Ag2CoSiO4 (I-42m) by r2SCAN => formation energy -1.44 eV/atom
Nb6Cr (C2/m, monoclinic), -1% uniaxial strain along [100] by r2SCAN (remark: without LO-TO splitting) => highest zone-center phonon 233 cm-1